DFT results

Compound; Symmetry; Case; Theory; Remark; Result
YAl3N4; Cm; Li on Al's site, an ordered alloy, on the 2a site with 4 N neighbours at a mean 1.95 Å; DD-RSH-CAM; this charge state isn't settled; "d_min(Li–N), q = -2 2.01 Å; distance of the Li atom from the lattice site, charge -2 0.04 Å"
Al7BN8; Cm; lithium interstitial, ordered phase of the alloy; DFT-HSE06; this charge state isn't settled; "d_min(Li–N), q = -1 1.80 Å; d_min(Li–N), q = -3 1.82 Å"